First-principles data

1. C9H14ClNO4 (No. 2): r2SCAN+rVV10 mean Bader atomic volume of carbon 10.1 Å^3, mean Bader atomic volume of hydrogen 5.5 Å^3, mean Bader atomic volume of oxygen 16.5 Å^3, mean Bader atomic volume of nitrogen 12.6 Å^3, mean Bader atomic volume of chlorine 5.5 Å^3
2. MnCu5Au6 (P2/m): r2SCAN mean Bader atomic volume of manganese 10.6 Å^3, mean Bader atomic volume of copper 11.2 Å^3, mean Bader atomic volume of gold 18.6 Å^3